ωB97X-D3(BJ) predicts that Co(CO)3 + H2O → CoH(OH)(CO)3 (gas phase, oxidative addition) has a partial charge on the product's cobalt atom (Hirshfeld scheme) of 0.04 e.

ωB97X-D3(BJ) predicts that the gas-phase oxidative addition CoCp(CO) + CH3OH → CoH(CH3O)Cp(CO) has a partial charge on the product's cobalt atom (Hirshfeld scheme) of 0.11 e.

ωB97X-D3(BJ) gives the gas-phase oxidative addition Co(CO)3 + SiH2Cl2 → CoH(SiHCl2)(CO)3 (remark: the bond is only partly broken in the product) a partial charge on the product's cobalt atom (Hirshfeld scheme) of -0.05 e.

ωB97X-D3(BJ) gives CoCl2 + HCl → CoHCl3 (gas phase, oxidative addition) (remark: spin-contaminated; a species has a lower, rearranged form) a partial charge on the product's cobalt atom (Hirshfeld scheme) of 0.24 e.

ωB97X-D3(BJ) gives the gas-phase oxidative addition Co(CH2CHCH2)(CO)2 + SiH2Cl2 → Co(CH2CHCH2)(SiH2Cl)Cl(CO)2 (remark: a species has a lower, rearranged form) a partial charge on the product's cobalt atom (Hirshfeld scheme) of -0.01 e.

ωB97X-D3(BJ) gives the gas-phase oxidative addition CoCp(CO) + N2H4 → Co(NH2)2Cp(CO) a partial charge on the product's cobalt atom (Hirshfeld scheme) of 0.16 e.